{"compound": "SrZn₃Ga", "space_group": "I4mm, no. 107", "system": "-0.75% biaxial strain in the (110) plane", "method": "WC", "near-Fermi-level density of states (DOS, window half-width ≈ 0.2 eV) [states/eV per atom]": 0.431, "strain energy Es [meV atom⁻¹]": 0.703, "average in-plane normal stress (+ tensile, − compressive) [GPa]": -0.914}
{"compound": "NiCu9", "space_group": "Cm", "method": "DFT-PBEsol", "near-Fermi-level density of states (DOS, window half-width ≈ 0.2 eV) [states/eV per atom]": 0.384}
{"compound": "La2Zr2O7", "space_group": "Fd-3m", "system": "-1% biaxial strain in the (001) plane", "method": "HISS", "CBM effective mass [m0]": 0.84}
{"compound": "Eu₂SnSeTe₂", "space_group": "Immm, no. 71", "method": "DFT-PBEsol", "volume per atom [A^3/atom]": 30.7}
{"compound": "Cu₃BiSe₄", "space_group": "P-43m, no. 215", "method": "DFT-PBEsol", "volume per atom [A^3/atom]": 22.9}
{"compound": "Pt₄Ag₃Sn", "space_group": "I4/mmm, no. 139", "method": "MACE-MPA-0 (machine-learned potential)", "ΔEf [eV per atom]": -0.13}
{"compound": "Ti₃GaN₂", "space_group": "P6₃/mmc, no. 194", "system": "at 5 GPa", "method": "DFT-PBEsol", "near-Fermi-level density of states (DOS, window half-width ≈ 0.4 eV) [states/eV per atom]": 0.461}
{"compound": "GeSi₁₃", "space_group": "Cm, no. 8", "system": "at 1.5 GPa", "method": "Tersoff (force field)", "volume per atom [A^3/atom]": 19.9}
{"compound": "ordered Zn₀.₇₅Hg₀.₂₅S₀.₇₅Te₀.₁₂₅Se₀.₁₂₅", "space_group": "Imm2, no. 44", "method": "DFT-HSE06", "calculated energy gap [eV]": 1.63}
{"compound": "rhombohedral LaCuO₃", "system": "+1% biaxial strain in the (0001) plane", "method": "DFT-PBEsol", "remark": "doubtful", "average in-plane normal stress (+ tensile, − compressive) [GPa]": 2.645}
{"compound": "ordered Ba₀.₅Ca₀.₅Sc₂O₄", "space_group": "F-43m, no. 216", "method": "DFT-HSE06", "calculated energy gap [eV]": 5.10}
{"compound": "Fe₆AlSnC₂", "space_group": "Fm-3m, no. 225", "method": "optB86b-vdW+SOC", "total magnetic moment per atom [μB per atom]": 0.53}